r²SCAN predicts that an indium dangling bond with two P neighbours and one O neighbour plus an added H atom, near a HfO₂/InP(001) (In-terminated) interface (within InP at 1.0 Å from interface 2, formed by HfO₂ and the lower InP(001) surface ending in a cation plane) (remark: one site in one model; a lower structure may be missing; not checked against measurements) has a dissociation energy to interstitial H 6.1 Å inside the InP, Fermi level at the middle of the InP band gap of -0.06 eV and an E_bind(H) w.r.t. H_i 6.1 Å into InP, positive if bound, EF at CBM(InP) of 0.90 eV. RPBE gives Si_2O≡Si dangling bond near the Si(001)/Al₂O₃ interface (0.6 Å into the Si from interface 2, the lower (001) face of Si against Al2O3, total charge 0, reaction: Si-H + HF → Si-F + H2) (remark: one path at one site in one model; r2SCAN's zero-point terms may not suit the hybrids; not checked against measurements) an ETS − [E(neutral passivated site) + E(HF, gas)] of 1.09 eV.